Relaxed structures from a DFT study of As on Al's site at the As core of the 30° Shockley partial in AlAs (F-43m)

They can include metastable forms and reference structures, such as a clean host or a free molecule. Learned potentials proposed many of the starting structures, and made any amorphous part.

The defect in the dipole's cell (Al287As289, charge -1, net moment 1 μB), relaxed in r2SCAN:
576
Lattice="21.4726 -19.6914 0.9582 20.3661 19.6914 -0.876 0 0 16.0645" pbc="T T T"
As 12.511 9.404 -0.387
Al 14.848 10.22 -0.258
Al 28.77 10.248 -0.305
As 17.205 6.121 -0.213
As 24.185 6.132 -0.175
Al 19.531 6.942 -0.177
Al 26.498 6.95 -0.229
As 19.513 9.402 -0.187
As 26.467 9.407 -0.229
Al 21.836 10.224 -0.179
As 14.879 12.686 -0.23
Al 17.213 13.505 -0.152
Al 24.162 13.509 -0.168
Al 24.253 3.675 -0.12
As 21.845 12.684 -0.141
As 17.282 15.965 -0.061
As 24.201 15.967 -0.089
Al 22.063 0.397 0.027
Al 19.617 16.802 -0.037
Al 15.088 0.333 0.061
As 17.583 -3.69 0.207
Al 26.907 -2.862 0.221
As 31.694 -3.598 0.369
Al 13.015 -2.878 0.357
Al 10.738 -6.257 0.483
Al 31.672 -6.083 0.47
As 10.765 -3.851 0.507
As 8.405 -7.004 0.609
Al 6.144 -2.879 0.736
Al 34.05 -2.821 0.828
As 6.244 -0.416 0.878
Al 3.982 0.428 0.953
As 41.284 -0.425 1.067
Al 38.985 0.408 1.133
As 34.213 -0.378 1.229
As 4.24 2.881 1.207
Al 6.599 3.673 1.276
As 6.657 6.139 1.363
Al 34.545 3.748 1.48
As 34.585 6.196 1.517
Al 9.009 6.911 1.522
As 11.427 2.762 1.637
As 32.237 3.019 1.637
Al 11.347 10.258 1.598
As 13.7 6.121 1.696
Al 29.953 7.009 1.662
As 29.937 9.453 1.683
Al 13.732 3.653 1.76
Al 27.722 3.682 1.829
As 20.701 6.128 1.839
As 27.661 6.143 1.772
Al 16.029 6.941 1.782
Al 23.02 6.945 1.832
As 16.021 9.405 1.761
As 22.991 9.402 1.825
Al 18.349 10.223 1.819
Al 25.307 10.218 1.788
As 25.3 12.671 1.825
As 30.08 -0.43 1.919
As 18.449 2.852 1.883
As 25.418 2.858 1.892
Al 20.765 3.67 1.898
As 18.369 12.685 1.857
Al 20.694 13.508 1.876
Al 23.074 16.806 1.941
As 9.566 -0.61 2.041
As 23.255 -0.422 2.036
Al 11.782 0.314 2.025
Al 18.59 0.398 2.05
Al 25.559 0.402 2.002
As 20.75 15.969 1.964
As 16.294 -0.427 2.094
As 18.761 -16.819 2.212
Al 21.077 -15.99 2.172
As 21.144 -13.528 2.25
As 21.079 -3.693 2.182
Al 16.429 -2.879 2.227
Al 23.394 -2.876 2.182
Al 16.527 -12.693 2.313
Al 23.468 -12.709 2.253
As 16.531 -10.239 2.34
As 23.491 -10.247 2.283
Al 18.843 -9.422 2.291
Al 25.819 -9.432 2.321
As 18.822 -6.966 2.274
As 25.811 -6.97 2.294
Al 21.137 -6.149 2.253
As 14.152 -3.744 2.345
As 28.098 -3.689 2.269
Al 30.422 -2.831 2.305
Al 32.214 0.667 2.304
Al 14.186 -6.183 2.372
Al 28.14 -6.147 2.362
As 30.499 -10.293 2.451
Al 11.893 -9.449 2.469
As 11.88 -7.007 2.501
As 32.842 -6.952 2.508
Al 9.562 -2.984 2.466
Al 7.243 -6.203 2.632
Al 35.186 -6.163 2.726
As 7.256 -3.764 2.703
As 35.244 -3.702 2.816
Al 37.599 -2.889 2.913
Al 7.524 0.393 2.861
As 2.861 -0.42 2.964
Al 0.567 0.415 3.029
As 37.821 -0.434 3.118
Al 35.52 0.371 3.219
As 7.801 2.832 3.279
As 35.665 2.854 3.448
Al 33.431 6.995 3.546
Al 10.181 3.57 3.567
As 10.18 6.064 3.566
As 12.513 9.411 3.631
Al 31.143 3.823 3.678
As 31.101 6.255 3.667
Al 12.505 6.931 3.678
Al 28.78 10.243 3.709
As 14.936 2.841 3.811
As 28.886 2.859 3.826
As 17.208 6.126 3.805
As 24.189 6.133 3.838
Al 19.533 6.943 3.841
Al 26.5 6.956 3.785
As 19.514 9.404 3.829
As 26.47 9.411 3.786
Al 14.847 10.229 3.758
Al 21.836 10.224 3.837
As 14.872 12.696 3.789
Al 24.165 13.508 3.848
As 21.944 2.855 3.915
Al 17.262 3.665 3.871
Al 24.252 3.675 3.892
As 21.846 12.684 3.875
Al 17.206 13.508 3.867
As 24.212 15.97 3.928
As 26.687 -0.421 4.045
Al 22.09 0.4 4.033
Al 28.991 0.381 3.964
As 17.264 15.968 3.964
Al 19.597 16.802 3.983
As 19.794 -0.423 4.05
Al 15.091 0.387 4.078
As 22.223 -16.813 4.174
Al 17.601 -15.997 4.234
Al 24.555 -15.986 4.178
As 17.614 -3.703 4.225
As 24.574 -3.696 4.213
Al 19.914 -2.877 4.185
Al 26.896 -2.868 4.244
As 12.779 -0.448 4.18
As 17.668 -13.531 4.306
As 24.629 -13.524 4.262
Al 19.983 -12.707 4.265
Al 26.964 -12.711 4.319
As 20 -10.245 4.296
As 26.996 -10.243 4.339
Al 22.32 -9.427 4.287
As 22.305 -6.968 4.269
Al 17.663 -6.157 4.288
Al 24.629 -6.153 4.288
Al 12.968 -2.896 4.323
As 13.068 -10.256 4.448
Al 15.378 -9.439 4.365
Al 29.334 -9.431 4.434
As 15.361 -6.992 4.362
As 29.347 -6.951 4.39
As 31.709 -3.59 4.38
Al 10.704 -6.171 4.509
Al 31.677 -6.08 4.481
As 10.667 -3.706 4.531
As 8.4 -7.002 4.623
Al 6.169 -2.901 4.743
Al 34.088 -2.852 4.83
As 6.367 -0.434 4.877
Al 32.284 0.666 4.893
Al 4.061 0.416 4.967
As 41.223 -0.424 5.094
Al 38.926 0.409 5.167
As 4.256 2.876 5.218
As 34.423 -0.445 5.263
Al 6.608 3.682 5.272
As 6.657 6.148 5.373
Al 34.568 3.752 5.481
As 34.593 6.2 5.536
Al 9.003 6.934 5.534
Al 11.346 10.267 5.612
As 11.388 2.781 5.668
As 32.279 2.997 5.658
As 13.691 6.114 5.714
Al 29.949 7.015 5.693
As 29.937 9.456 5.706
Al 13.731 3.643 5.784
Al 27.712 3.685 5.818
As 27.657 6.145 5.786
Al 16.026 6.939 5.796
Al 23.025 6.945 5.847
As 16.019 9.403 5.775
As 22.993 9.401 5.841
Al 18.348 10.221 5.834
Al 25.308 10.214 5.805
As 25.297 12.667 5.844
As 18.461 2.858 5.896
As 25.41 2.858 5.905
Al 20.776 3.674 5.913
As 20.708 6.131 5.854
As 18.368 12.682 5.87
Al 20.692 13.507 5.89
Al 23.065 16.808 5.949
As 30.276 -0.363 5.962
Al 18.631 0.404 6.038
Al 25.526 0.401 6.035
As 20.745 15.967 5.973
As 16.344 -0.426 6.06
As 23.229 -0.425 6.067
As 18.744 -16.819 6.229
Al 21.062 -15.987 6.188
As 21.078 -3.694 6.209
Al 16.445 -2.882 6.221
Al 23.392 -2.878 6.204
Al 11.646 0.37 6.211
As 21.138 -13.526 6.265
Al 16.533 -12.69 6.333
Al 23.461 -12.7 6.268
As 23.491 -10.239 6.297
Al 18.846 -9.422 6.312
Al 25.82 -9.421 6.336
As 18.823 -6.965 6.301
As 25.82 -6.958 6.309
Al 21.138 -6.151 6.275
As 14.154 -3.728 6.309
As 28.123 -3.665 6.279
Al 30.453 -2.794 6.316
As 16.534 -10.237 6.369
Al 14.192 -6.18 6.367
Al 28.151 -6.13 6.371
As 30.497 -10.276 6.466
Al 11.899 -9.465 6.462
As 11.893 -7.025 6.465
As 32.839 -6.944 6.525
Al 9.546 -3.027 6.629
Al 7.24 -6.218 6.652
As 7.234 -3.774 6.739
Al 35.183 -6.159 6.752
As 35.231 -3.697 6.858
Al 37.584 -2.88 6.941
As 2.852 -0.416 6.943
Al 0.563 0.418 7.015
Al 7.358 0.429 6.978
As 9.536 -0.619 7.218
As 37.773 -0.421 7.177
Al 35.471 0.432 7.307
As 7.773 2.858 7.299
As 35.664 2.891 7.478
Al 10.162 3.611 7.595
As 10.168 6.094 7.58
Al 33.428 7.001 7.564
As 12.513 9.421 7.645
Al 31.121 3.76 7.67
As 31.111 6.21 7.675
Al 12.503 6.945 7.691
Al 28.773 10.238 7.728
As 14.965 2.858 7.825
As 28.853 2.884 7.833
As 17.218 6.141 7.819
Al 26.499 6.947 7.805
As 19.517 9.409 7.845
As 26.467 9.403 7.804
Al 14.852 10.229 7.773
As 14.88 12.693 7.803
Al 29.027 0.434 7.915
As 21.945 2.855 7.935
Al 17.284 3.684 7.883
Al 24.256 3.675 7.912
As 24.186 6.132 7.857
Al 19.542 6.951 7.856
Al 21.838 10.225 7.853
As 21.841 12.683 7.892
Al 17.214 13.508 7.882
Al 24.156 13.503 7.864
As 24.179 15.961 7.943
As 26.726 -0.412 8.033
As 17.279 15.968 7.974
Al 19.613 16.804 8.001
As 12.996 -0.464 8.089
As 19.761 -0.417 8.085
Al 15.236 0.414 8.06
Al 22.068 0.399 8.063
As 22.221 -16.811 8.182
Al 24.551 -15.981 8.183
As 17.592 -3.689 8.248
As 24.585 -3.69 8.228
Al 19.902 -2.873 8.205
Al 17.608 -15.991 8.26
As 17.672 -13.528 8.327
As 24.624 -13.52 8.271
Al 19.986 -12.706 8.285
Al 26.959 -12.708 8.329
As 20.007 -10.245 8.314
Al 22.326 -9.426 8.306
As 22.313 -6.966 8.287
Al 17.653 -6.148 8.308
Al 24.636 -6.149 8.305
Al 13.017 -2.922 8.321
Al 26.909 -2.862 8.254
As 26.993 -10.24 8.353
Al 15.365 -9.422 8.384
Al 29.326 -9.414 8.445
As 15.341 -6.964 8.385
As 29.341 -6.941 8.405
As 31.695 -3.595 8.401
As 13.053 -10.238 8.472
Al 10.75 -6.304 8.511
Al 31.673 -6.079 8.5
As 10.781 -3.894 8.513
As 8.406 -7.013 8.638
Al 6.113 -2.893 8.759
Al 34.051 -2.82 8.86
As 6.16 -0.422 8.918
Al 3.919 0.442 9.001
As 41.275 -0.424 9.111
Al 38.978 0.408 9.17
As 4.227 2.891 9.235
As 34.215 -0.376 9.262
Al 6.584 3.696 9.291
As 6.646 6.16 9.39
Al 34.546 3.747 9.515
Al 8.984 6.972 9.538
As 34.586 6.196 9.554
Al 11.348 10.271 9.63
As 11.432 2.837 9.652
As 32.237 3.02 9.671
As 13.707 6.147 9.723
Al 29.955 7.012 9.696
As 29.94 9.458 9.72
As 9.605 -0.595 9.757
Al 13.753 3.688 9.784
As 27.663 6.145 9.807
Al 16.041 6.956 9.812
As 16.026 9.417 9.794
Al 25.313 10.224 9.82
As 18.458 2.861 9.915
As 25.419 2.859 9.926
Al 20.775 3.676 9.931
Al 27.723 3.684 9.862
As 20.707 6.134 9.873
Al 23.025 6.95 9.866
As 22.997 9.407 9.858
Al 18.355 10.23 9.852
As 18.372 12.69 9.891
As 25.308 12.68 9.855
Al 20.697 13.511 9.912
As 30.081 -0.428 9.952
Al 11.796 0.412 9.997
Al 25.56 0.402 10.037
As 20.751 15.971 10
Al 23.074 16.808 9.981
As 16.289 -0.41 10.142
As 23.254 -0.421 10.074
Al 18.599 0.407 10.089
As 18.758 -16.82 10.246
Al 21.073 -15.988 10.207
As 21.081 -3.692 10.22
Al 23.397 -2.876 10.217
As 21.143 -13.527 10.284
Al 16.528 -12.692 10.347
Al 23.466 -12.706 10.288
As 23.492 -10.245 10.316
Al 18.846 -9.422 10.325
As 18.825 -6.965 10.311
As 25.813 -6.968 10.328
Al 21.14 -6.149 10.288
As 28.099 -3.687 10.302
Al 16.436 -2.869 10.258
Al 30.423 -2.83 10.338
Al 32.215 0.668 10.337
As 16.533 -10.237 10.376
Al 25.819 -9.428 10.355
Al 14.18 -6.148 10.403
Al 28.141 -6.145 10.394
As 14.132 -3.68 10.37
Al 9.576 -2.993 10.434
As 30.49 -10.249 10.477
Al 11.897 -9.446 10.508
As 11.884 -7 10.543
As 32.843 -6.942 10.541
Al 7.252 -6.194 10.658
As 7.267 -3.745 10.716
Al 35.188 -6.158 10.76
Al 7.539 0.424 10.795
As 35.244 -3.698 10.85
Al 37.599 -2.888 10.948
As 2.849 -0.419 11.02
Al 0.558 0.418 11.074
As 37.82 -0.433 11.156
Al 35.519 0.371 11.254
As 7.804 2.851 11.277
As 35.665 2.853 11.482
Al 10.15 3.687 11.545
As 10.165 6.149 11.567
Al 33.432 7.001 11.581
Al 31.144 3.825 11.711
As 31.102 6.259 11.701
Al 12.509 6.947 11.706
As 12.517 9.423 11.664
Al 28.783 10.259 11.743
As 14.955 2.878 11.834
As 17.213 6.139 11.838
Al 26.503 6.964 11.818
As 26.475 9.422 11.819
Al 14.851 10.235 11.792
As 14.874 12.7 11.823
As 28.887 2.86 11.859
Al 17.287 3.683 11.907
Al 24.253 3.679 11.926
As 24.192 6.138 11.872
Al 19.54 6.952 11.875
As 19.52 9.411 11.862
Al 21.843 10.232 11.871
As 21.858 12.693 11.908
Al 17.209 13.51 11.902
Al 24.179 13.519 11.882
Al 28.993 0.382 11.997
As 21.945 2.858 11.95
As 17.267 15.97 11.999
As 24.242 15.982 11.957
Al 19.601 16.803 12.02
As 12.786 -0.399 12.121
As 19.783 -0.419 12.094
As 26.689 -0.421 12.078
Al 22.084 0.402 12.069
Al 15.126 0.453 12.143
As 22.223 -16.811 12.207
Al 24.554 -15.983 12.215
As 24.576 -3.696 12.247
Al 19.909 -2.875 12.218
Al 17.601 -15.997 12.269
As 17.67 -13.532 12.339
As 24.628 -13.522 12.297
Al 19.984 -12.708 12.3
As 20.003 -10.246 12.33
Al 22.323 -9.427 12.322
As 22.308 -6.968 12.303
Al 17.66 -6.151 12.32
Al 24.632 -6.153 12.323
As 17.605 -3.696 12.259
Al 26.898 -2.868 12.278
Al 26.962 -12.707 12.356
As 26.996 -10.241 12.375
Al 15.374 -9.424 12.394
As 15.352 -6.971 12.39
As 29.346 -6.944 12.427
As 31.709 -3.588 12.414
Al 12.938 -2.883 12.383
As 13.068 -10.249 12.487
Al 29.331 -9.421 12.475
Al 10.698 -6.135 12.536
Al 31.678 -6.078 12.517
As 10.639 -3.65 12.541
As 8.401 -6.979 12.656
Al 6.203 -2.876 12.775
Al 34.088 -2.852 12.864
As 6.46 -0.414 12.872
Al 32.284 0.666 12.926
Al 4.121 0.411 12.986
As 10.692 0.555 13.032
As 41.223 -0.424 13.138
Al 38.926 0.41 13.206
As 4.269 2.872 13.245
As 34.422 -0.445 13.297
Al 6.62 3.671 13.304
As 6.663 6.139 13.403
Al 34.568 3.753 13.514
As 11.334 2.867 13.602
As 34.594 6.201 13.569
Al 9.003 6.934 13.578
Al 11.347 10.265 13.65
As 32.28 2.997 13.69
As 13.67 6.083 13.744
Al 29.949 7.022 13.725
As 29.936 9.465 13.738
Al 13.755 3.6 13.829
As 27.658 6.149 13.819
Al 16.013 6.923 13.832
As 16.013 9.392 13.808
Al 25.318 10.234 13.839
As 18.458 2.858 13.934
As 25.41 2.86 13.938
Al 20.775 3.675 13.949
Al 27.713 3.688 13.851
As 20.709 6.134 13.888
Al 23.028 6.952 13.88
As 23.001 9.411 13.874
Al 18.345 10.216 13.867
As 18.371 12.679 13.903
As 25.32 12.693 13.878
Al 20.697 13.508 13.923
As 30.277 -0.364 13.994
As 20.761 15.969 14.004
Al 23.086 16.809 13.98
As 16.305 -0.42 14.125
As 23.229 -0.425 14.098
Al 18.602 0.401 14.082
Al 25.526 0.402 14.066
Al 21.067 -15.988 14.225
As 21.075 -3.694 14.24
Al 16.418 -2.879 14.249
Al 23.39 -2.878 14.236
As 18.747 -16.818 14.263
As 21.141 -13.526 14.3
Al 23.464 -12.702 14.305
As 23.493 -10.24 14.332
Al 18.845 -9.42 14.343
As 18.821 -6.964 14.33
As 25.821 -6.96 14.344
Al 21.136 -6.15 14.305
As 28.124 -3.667 14.315
Al 16.533 -12.688 14.362
As 16.533 -10.234 14.393
Al 25.822 -9.424 14.374
Al 14.182 -6.157 14.399
Al 28.152 -6.132 14.411
As 14.125 -3.707 14.365
Al 30.453 -2.794 14.351
As 30.497 -10.277 14.506
Al 11.892 -9.439 14.494
As 11.879 -6.994 14.498
As 32.839 -6.946 14.559
Al 7.264 -6.165 14.692
Al 9.608 -2.877 14.673
Al 35.183 -6.159 14.786
As 7.296 -3.711 14.775
As 35.231 -3.698 14.892
Al 37.584 -2.881 14.974
As 2.894 -0.415 14.962
Al 0.593 0.416 15.044
Al 7.527 0.38 15.003
As 9.832 -0.455 15.188
As 37.77 -0.422 15.211
Al 35.47 0.432 15.34
As 7.766 2.836 15.333
As 35.665 2.891 15.51
As 10.18 6.039 15.604
Al 33.426 7.005 15.592
Al 10.141 3.534 15.66
Al 31.121 3.76 15.701
As 31.111 6.211 15.705
Al 12.5 6.923 15.731
Al 29.027 0.434 15.946
As 14.943 2.806 15.87
As 28.853 2.884 15.864
Al 17.256 3.659 15.92
As 21.943 2.854 15.969
As 12.85 -0.504 16.101
As 19.758 -0.419 16.113
As 26.726 -0.412 16.064
As 22.233 -16.813 16.214
Al 24.567 -15.99 16.218
Al 19.892 -2.875 16.233
Al 17.609 -15.99 16.291
As 24.632 -13.527 16.305
Al 19.986 -12.705 16.317
As 20.005 -10.245 16.345
Al 22.325 -9.426 16.338
As 22.312 -6.966 16.317
Al 17.647 -6.147 16.336
Al 24.635 -6.149 16.337
As 24.584 -3.691 16.259
As 17.672 -13.527 16.356
Al 26.969 -12.721 16.367
As 26.997 -10.251 16.389
Al 15.364 -9.425 16.409
As 15.338 -6.972 16.405
As 29.343 -6.952 16.443
As 13.049 -10.233 16.497
Al 29.331 -9.429 16.491
